Relaxed structures from a DFT study of these cases:
- atomic C on the Mo(100) surface; 1.3 C atoms/nm²
- subsurface interstitial C under the Mo(100) surface; 1.3 C atoms/nm²
- inward diffusion of C at the Mo(100) surface; 1.3 C atoms/nm²
- outward diffusion of C at the Mo(100) surface; 1.3 C atoms/nm²
- the transition state for diffusion of C into the Mo(100) surface; 1.3 C atoms/nm²

They can include metastable forms, forms that only their symmetry keeps from distorting, and reference structures, such as a clean host or a free molecule. Many lattices were held, and may come from another functional. Learned potentials proposed many of the starting structures, and made any amorphous part.

A slab (1 C and 56 Mo atoms), relaxed in rev-vdW-DF2 with the first 16 atoms held:
57
Lattice="8.9059 0 0 0 8.9059 0 0 0 22.9" pbc="T T F"
Mo 2.227 0 5.5
Mo 6.679 0 5.5
Mo 0 2.227 5.5
Mo 4.453 2.227 5.5
Mo 2.227 4.453 5.5
Mo 6.679 4.453 5.5
Mo 0 6.679 5.5
Mo 4.453 6.679 5.5
Mo 0 0 7.074
Mo 4.453 0 7.074
Mo 2.227 2.227 7.074
Mo 6.679 2.227 7.074
Mo 0 4.453 7.074
Mo 4.453 4.453 7.074
Mo 2.227 6.679 7.074
Mo 6.679 6.679 7.074
Mo 0.002 2.226 8.622
Mo 4.45 2.226 8.622
Mo 2.226 4.456 8.622
Mo 6.679 4.455 8.622
Mo 0.003 6.679 8.622
Mo 4.45 6.679 8.622
Mo 2.226 8.903 8.622
Mo 6.679 8.903 8.622
Mo 2.226 2.226 10.211
Mo 6.679 2.226 10.191
Mo 0.003 4.456 10.22
Mo 4.45 4.456 10.22
Mo 2.226 6.679 10.235
Mo 6.679 6.679 10.211
Mo 0.003 8.903 10.22
Mo 4.45 8.903 10.219
Mo 0.031 2.226 11.763
Mo 4.422 2.226 11.763
Mo 2.227 4.467 11.773
Mo 6.679 4.484 11.763
Mo 0.014 6.679 11.773
Mo 4.439 6.679 11.773
Mo 2.227 8.892 11.773
Mo 6.679 8.875 11.763
Mo 6.679 2.226 13.203
Mo 2.226 2.226 13.378
Mo 0.006 4.459 13.403
Mo 4.447 4.459 13.403
Mo 2.227 6.679 13.449
Mo 6.679 6.679 13.378
Mo 0.006 8.9 13.403
Mo 4.447 8.9 13.403
Mo 2.227 0.108 14.78
Mo 6.68 0.149 14.841
Mo 4.602 2.226 14.841
Mo 8.757 2.226 14.841
Mo 2.227 4.345 14.779
Mo 6.68 4.304 14.841
Mo 4.56 6.68 14.779
Mo 8.796 6.68 14.78
C 6.68 2.226 15.405

A slab (1 C and 56 Mo atoms), relaxed in rev-vdW-DF2 with the first 16 atoms held:
57
Lattice="8.9059 0 0 0 8.9059 0 0 0 22.9" pbc="T T F"
Mo 2.227 0 5.5
Mo 6.679 0 5.5
Mo 0 2.227 5.5
Mo 4.453 2.227 5.5
Mo 2.227 4.453 5.5
Mo 6.679 4.453 5.5
Mo 0 6.679 5.5
Mo 4.453 6.679 5.5
Mo 0 0 7.074
Mo 4.453 0 7.074
Mo 2.227 2.227 7.074
Mo 6.679 2.227 7.074
Mo 0 4.453 7.074
Mo 4.453 4.453 7.074
Mo 2.227 6.679 7.074
Mo 6.679 6.679 7.074
Mo 2.225 0 8.628
Mo 6.681 0 8.629
Mo 4.453 2.225 8.621
Mo 8.905 2.225 8.629
Mo 2.227 4.453 8.609
Mo 6.684 4.453 8.619
Mo 4.453 6.681 8.623
Mo 8.905 6.681 8.629
Mo 0.003 0 10.219
Mo 4.452 0 10.204
Mo 2.222 2.211 10.227
Mo 6.685 2.225 10.211
Mo 4.457 4.452 10.195
Mo 8.898 4.453 10.226
Mo 2.223 6.695 10.226
Mo 6.685 6.681 10.209
Mo 2.229 4.451 11.676
Mo 6.684 4.453 11.749
Mo 2.22 0.002 11.792
Mo 6.685 0 11.791
Mo 0.012 2.234 11.802
Mo 4.434 2.196 11.762
Mo 0.012 6.673 11.804
Mo 4.434 6.709 11.767
Mo 6.635 2.252 13.342
Mo 4.452 4.451 13.289
Mo 6.639 6.652 13.337
Mo 0.06 0.003 13.367
Mo 4.426 0.002 13.365
Mo 0.029 4.45 13.435
Mo 2.238 2.294 13.474
Mo 2.233 6.613 13.466
C 2.163 4.453 13.854
Mo 6.817 4.454 14.832
Mo 2.366 8.861 14.826
Mo 6.893 8.889 14.809
Mo 4.439 2.112 14.863
Mo 8.577 2.139 14.863
Mo 4.451 6.811 14.871
Mo 8.583 6.783 14.867
Mo 3.368 4.465 15.462

A slab (1 C and 56 Mo atoms), relaxed in rev-vdW-DF2 with the first 16 atoms held:
57
Lattice="8.9059 0 0 0 8.9059 0 0 0 22.9" pbc="T T F"
Mo 2.227 0 5.5
Mo 6.679 0 5.5
Mo 0 2.227 5.5
Mo 4.453 2.227 5.5
Mo 2.227 4.453 5.5
Mo 6.679 4.453 5.5
Mo 0 6.679 5.5
Mo 4.453 6.679 5.5
Mo 0 0 7.074
Mo 4.453 0 7.074
Mo 2.227 2.227 7.074
Mo 6.679 2.227 7.074
Mo 0 4.453 7.074
Mo 4.453 4.453 7.074
Mo 2.227 6.679 7.074
Mo 6.679 6.679 7.074
Mo 6.678 0.001 8.616
Mo 0.001 2.226 8.616
Mo 4.457 2.231 8.618
Mo 2.226 4.452 8.617
Mo 6.685 4.458 8.643
Mo 4.453 6.68 8.617
Mo 8.9 6.675 8.642
Mo 2.222 8.902 8.617
Mo 4.444 0.009 10.197
Mo 2.235 2.218 10.198
Mo 6.691 2.243 10.212
Mo 0.013 4.441 10.226
Mo 4.47 4.464 10.211
Mo 2.21 6.668 10.211
Mo 6.667 6.691 10.226
Mo 8.894 8.889 10.212
Mo 6.664 0.04 11.749
Mo 0.016 2.187 11.749
Mo 4.475 2.249 11.763
Mo 2.268 4.435 11.754
Mo 6.738 4.508 11.838
Mo 8.847 6.624 11.838
Mo 4.411 6.697 11.754
Mo 2.205 8.884 11.762
Mo 4.407 0.059 13.344
Mo 2.273 2.167 13.347
Mo 6.695 2.253 13.38
Mo 4.487 4.466 13.377
Mo 2.193 6.667 13.377
Mo 8.89 8.879 13.38
Mo 0.299 4.164 13.49
C 7.793 5.566 13.489
Mo 6.381 6.967 13.49
Mo 6.67 0.212 14.844
Mo 0.008 2.014 14.845
Mo 6.65 4.403 14.767
Mo 0.031 6.729 14.768
Mo 2.394 0.103 14.86
Mo 4.287 2.121 14.86
Mo 2.48 4.439 14.859
Mo 4.201 6.693 14.859

A slab (1 C and 56 Mo atoms), relaxed in rev-vdW-DF2 with the first 16 atoms held:
57
Lattice="8.9059 0 0 0 8.9059 0 0 0 22.9" pbc="T T F"
Mo 2.227 0 5.5
Mo 6.679 0 5.5
Mo 0 2.227 5.5
Mo 4.453 2.227 5.5
Mo 2.227 4.453 5.5
Mo 6.679 4.453 5.5
Mo 0 6.679 5.5
Mo 4.453 6.679 5.5
Mo 0 0 7.074
Mo 4.453 0 7.074
Mo 2.227 2.227 7.074
Mo 6.679 2.227 7.074
Mo 0 4.453 7.074
Mo 4.453 4.453 7.074
Mo 2.227 6.679 7.074
Mo 6.679 6.679 7.074
Mo 2.212 0.014 8.633
Mo 4.404 2.216 8.6
Mo 2.275 4.463 8.6
Mo 0.01 6.726 8.601
Mo 4.468 6.665 8.633
Mo 6.669 8.859 8.601
Mo 8.881 2.251 8.661
Mo 6.704 4.428 8.661
Mo 6.416 1.969 10.232
Mo 2.229 2.235 10.231
C 7.792 3.34 10.227
Mo 4.45 4.444 10.231
Mo 0.263 4.711 10.232
Mo 2.279 6.732 10.232
Mo 6.689 6.683 10.231
Mo 4.4 8.854 10.232
Mo 8.896 8.902 10.231
Mo 2.211 0.02 11.817
Mo 8.869 2.256 11.781
Mo 6.716 4.424 11.781
Mo 0.007 6.731 11.847
Mo 4.468 6.659 11.817
Mo 6.672 8.854 11.847
Mo 4.395 2.218 11.852
Mo 2.285 4.462 11.852
Mo 0.025 0.011 13.417
Mo 2.189 2.23 13.426
Mo 6.643 2.202 13.409
Mo 0.037 4.477 13.409
Mo 4.491 4.45 13.427
Mo 2.221 6.692 13.412
Mo 6.653 6.668 13.419
Mo 4.458 8.893 13.412
Mo 8.716 2.229 14.807
Mo 6.871 4.447 14.808
Mo 4.231 2.21 14.86
Mo 2.448 4.468 14.859
Mo 4.235 6.685 14.865
Mo 8.684 6.68 14.853
Mo 2.443 8.903 14.865
Mo 6.902 8.904 14.854

A slab (1 C and 56 Mo atoms), relaxed in rev-vdW-DF2 with the first 16 atoms held:
57
Lattice="8.9059 0 0 0 8.9059 0 0 0 22.9" pbc="T T F"
Mo 2.227 0 5.5
Mo 6.679 0 5.5
Mo 0 2.227 5.5
Mo 4.453 2.227 5.5
Mo 2.227 4.453 5.5
Mo 6.679 4.453 5.5
Mo 0 6.679 5.5
Mo 4.453 6.679 5.5
Mo 0 0 7.074
Mo 4.453 0 7.074
Mo 2.227 2.227 7.074
Mo 6.679 2.227 7.074
Mo 0 4.453 7.074
Mo 4.453 4.453 7.074
Mo 2.227 6.679 7.074
Mo 6.679 6.679 7.074
Mo 4.45 6.679 8.36
Mo 2.223 0.005 8.644
Mo 6.687 0.007 8.64
Mo 2.223 4.448 8.644
Mo 6.687 4.446 8.64
Mo 0.002 2.226 8.654
Mo 4.45 2.226 8.656
Mo 0.001 6.679 8.652
Mo 2.242 2.226 10.245
Mo 0.003 4.466 10.246
Mo 0.003 8.893 10.245
Mo 6.667 2.226 10.253
Mo 4.457 4.497 10.273
Mo 2.275 6.679 10.267
C 4.455 6.679 10.319
Mo 6.635 6.679 10.272
Mo 4.457 8.862 10.273
Mo 0.002 2.227 11.808
Mo 8.894 6.679 11.832
Mo 2.233 0.008 11.872
Mo 6.691 0.006 11.862
Mo 4.453 2.226 11.851
Mo 2.234 4.445 11.872
Mo 6.69 4.447 11.862
Mo 4.442 6.679 12.275
Mo 0.016 0.008 13.42
Mo 2.201 2.227 13.425
Mo 6.677 2.227 13.426
Mo 0.017 4.445 13.42
Mo 4.495 0.048 13.525
Mo 4.495 4.404 13.526
Mo 2.116 6.68 13.495
Mo 6.714 6.679 13.509
Mo 2.423 0.019 14.923
Mo 6.923 0.028 14.905
Mo 4.204 2.226 14.921
Mo 8.716 2.226 14.862
Mo 2.423 4.435 14.923
Mo 6.923 4.425 14.905
Mo 8.744 6.679 14.895
Mo 4.071 6.679 15.025

A slab (1 C and 56 Mo atoms), relaxed in rev-vdW-DF2 with the first 16 atoms held:
57
Lattice="8.9059 0 0 0 8.9059 0 0 0 22.9" pbc="T T F"
Mo 2.227 0 5.5
Mo 6.679 0 5.5
Mo 0 2.227 5.5
Mo 4.453 2.227 5.5
Mo 2.227 4.453 5.5
Mo 6.679 4.453 5.5
Mo 0 6.679 5.5
Mo 4.453 6.679 5.5
Mo 0 0 7.074
Mo 4.453 0 7.074
Mo 2.227 2.227 7.074
Mo 6.679 2.227 7.074
Mo 0 4.453 7.074
Mo 4.453 4.453 7.074
Mo 2.227 6.679 7.074
Mo 6.679 6.679 7.074
Mo 6.691 0.047 8.599
Mo 4.441 2.18 8.599
Mo 8.889 2.243 8.632
Mo 2.182 4.442 8.599
Mo 0.045 6.69 8.6
Mo 2.243 8.889 8.632
Mo 6.655 4.478 8.662
Mo 4.477 6.654 8.662
Mo 4.461 0.003 10.23
Mo 0.052 0.051 10.232
Mo 2.175 2.176 10.233
Mo 6.671 2.224 10.23
Mo 4.196 4.189 10.234
Mo 0.005 4.463 10.233
C 5.566 5.566 10.23
Mo 2.221 6.669 10.233
Mo 6.936 6.944 10.235
Mo 8.884 2.249 11.816
Mo 6.656 4.484 11.777
Mo 4.476 6.648 11.777
Mo 2.249 8.884 11.816
Mo 6.699 0.06 11.85
Mo 4.434 2.166 11.851
Mo 2.178 4.441 11.85
Mo 0.049 6.692 11.85
Mo 0.035 0.013 13.414
Mo 2.192 2.214 13.414
Mo 6.652 2.241 13.419
Mo 4.457 4.439 13.401
Mo 0.011 4.459 13.427
Mo 2.215 6.673 13.427
Mo 6.676 6.695 13.401
Mo 4.481 8.891 13.419
Mo 6.854 4.454 14.82
Mo 4.279 6.677 14.82
Mo 6.915 0.003 14.863
Mo 4.218 2.224 14.862
Mo 8.684 2.253 14.853
Mo 2.454 4.439 14.861
Mo 8.678 6.692 14.861
Mo 2.448 8.879 14.853

A slab (1 C and 56 Mo atoms), relaxed in rev-vdW-DF2 with the first 16 atoms held:
57
Lattice="8.9059 0 0 0 8.9059 0 0 0 22.9" pbc="T T F"
Mo 2.227 0 5.5
Mo 6.679 0 5.5
Mo 0 2.227 5.5
Mo 4.453 2.227 5.5
Mo 2.227 4.453 5.5
Mo 6.679 4.453 5.5
Mo 0 6.679 5.5
Mo 4.453 6.679 5.5
Mo 0 0 7.074
Mo 4.453 0 7.074
Mo 2.227 2.227 7.074
Mo 6.679 2.227 7.074
Mo 0 4.453 7.074
Mo 4.453 4.453 7.074
Mo 2.227 6.679 7.074
Mo 6.679 6.679 7.074
Mo 6.699 0.015 8.617
Mo 0.009 2.236 8.624
Mo 4.456 2.222 8.621
Mo 2.218 4.443 8.624
Mo 6.676 4.458 8.621
Mo 4.433 6.665 8.617
Mo 8.901 6.682 8.62
Mo 2.232 8.904 8.62
Mo 0.048 0.01 10.192
Mo 2.242 2.211 10.22
Mo 6.69 2.271 10.197
Mo 4.442 4.409 10.197
Mo 8.89 4.468 10.22
Mo 2.178 6.669 10.191
Mo 6.65 6.705 10.232
Mo 4.483 8.88 10.232
C 5.566 7.793 11.715
Mo 6.951 0.256 11.836
Mo 4.465 2.23 11.803
Mo 0.049 2.279 11.804
Mo 2.178 4.401 11.804
Mo 6.667 4.449 11.802
Mo 4.181 6.424 11.836
Mo 8.899 6.695 11.803
Mo 2.233 8.891 11.803
Mo 6.637 6.724 13.336
Mo 4.496 8.861 13.336
Mo 0.103 0.031 13.447
Mo 2.229 2.222 13.401
Mo 8.904 4.458 13.4
Mo 2.123 6.649 13.446
Mo 6.668 2.295 13.454
Mo 4.464 4.385 13.454
Mo 6.932 0.087 14.836
Mo 4.267 2.096 14.845
Mo 6.866 4.583 14.845
Mo 4.201 6.592 14.836
Mo 8.73 2.249 14.855
Mo 2.402 4.431 14.855
Mo 8.631 6.691 14.852
Mo 2.502 8.894 14.852

A slab (1 C and 56 Mo atoms), relaxed in rev-vdW-DF2 with the first 16 atoms held:
57
Lattice="8.9059 0 0 0 8.9059 0 0 0 22.9" pbc="T T F"
Mo 2.227 0 5.5
Mo 6.679 0 5.5
Mo 0 2.227 5.5
Mo 4.453 2.227 5.5
Mo 2.227 4.453 5.5
Mo 6.679 4.453 5.5
Mo 0 6.679 5.5
Mo 4.453 6.679 5.5
Mo 0 0 7.074
Mo 4.453 0 7.074
Mo 2.227 2.227 7.074
Mo 6.679 2.227 7.074
Mo 0 4.453 7.074
Mo 4.453 4.453 7.074
Mo 2.227 6.679 7.074
Mo 6.679 6.679 7.074
Mo 2.253 0 8.622
Mo 6.653 0 8.623
Mo 4.453 2.229 8.635
Mo 0 2.254 8.623
Mo 2.229 4.453 8.636
Mo 6.677 4.453 8.635
Mo 0 6.652 8.623
Mo 4.453 6.678 8.636
Mo 0 0 10.003
Mo 4.453 0 10.231
Mo 2.224 2.225 10.238
Mo 6.682 2.225 10.239
Mo 0 4.453 10.234
Mo 4.453 4.453 10.224
Mo 2.224 6.681 10.239
Mo 6.682 6.681 10.237
Mo 2.16 0 11.837
Mo 6.746 0.001 11.837
Mo -0.001 2.162 11.836
Mo 4.453 2.218 11.789
Mo 2.217 4.453 11.791
Mo 6.689 4.452 11.791
Mo 0.001 6.744 11.837
Mo 4.453 6.687 11.79
C 0 0 12.039
Mo 4.452 0 13.348
Mo 0.001 4.454 13.359
Mo 4.454 4.452 13.406
Mo 2.215 2.217 13.463
Mo 6.691 2.218 13.469
Mo 2.215 6.687 13.467
Mo 6.691 6.689 13.463
Mo 0.001 0.002 14.046
Mo 4.448 2.208 14.81
Mo 2.237 4.448 14.805
Mo 6.675 4.455 14.805
Mo 4.454 6.698 14.808
Mo 2.464 0.001 14.905
Mo 0.006 2.451 14.904
Mo 8.902 6.455 14.903
Mo 6.441 8.901 14.902

A slab (1 C and 56 Mo atoms), relaxed in rev-vdW-DF2 with the first 16 atoms held:
57
Lattice="8.9059 0 0 0 8.9059 0 0 0 22.9" pbc="T T F"
Mo 2.227 0 5.5
Mo 6.679 0 5.5
Mo 0 2.227 5.5
Mo 4.453 2.227 5.5
Mo 2.227 4.453 5.5
Mo 6.679 4.453 5.5
Mo 0 6.679 5.5
Mo 4.453 6.679 5.5
Mo 0 0 7.074
Mo 4.453 0 7.074
Mo 2.227 2.227 7.074
Mo 6.679 2.227 7.074
Mo 0 4.453 7.074
Mo 4.453 4.453 7.074
Mo 2.227 6.679 7.074
Mo 6.679 6.679 7.074
Mo 6.679 0.001 8.618
Mo 0.001 2.226 8.617
Mo 4.45 2.221 8.617
Mo 2.226 4.453 8.617
Mo 6.682 4.458 8.617
Mo 0.004 6.685 8.644
Mo 4.454 6.679 8.618
Mo 2.222 8.9 8.644
Mo 8.894 0.014 10.224
Mo 2.216 2.209 10.209
Mo 6.672 2.237 10.202
Mo 4.46 4.443 10.202
Mo 0.011 4.47 10.211
Mo 2.239 6.666 10.222
Mo 6.694 6.69 10.209
Mo 4.439 8.896 10.208
Mo 6.647 0.013 11.755
Mo 4.437 2.208 11.757
Mo 8.886 2.275 11.755
Mo 2.245 4.405 11.755
Mo 6.696 4.473 11.758
Mo 0.053 6.741 11.84
Mo 4.487 6.667 11.755
Mo 2.173 8.846 11.839
Mo 4.444 0.003 13.369
Mo 2.212 2.192 13.372
Mo 6.618 2.276 13.362
Mo 4.515 4.405 13.361
Mo 0.011 4.492 13.376
Mo 6.69 6.678 13.369
Mo 8.634 0.317 13.486
Mo 2.5 6.363 13.487
C 1.116 7.795 13.482
Mo 4.514 2.368 14.837
Mo 6.616 4.31 14.838
Mo 8.833 6.696 14.774
Mo 2.301 8.901 14.771
Mo 8.874 2.513 14.87
Mo 2.256 4.169 14.87
Mo 4.569 6.82 14.855
Mo 6.566 8.764 14.856
